Q: What does r2SCAN+rVV10 give for WAl2O6 (space group No. 162)?
A: The calculated band gap is 2.82 eV.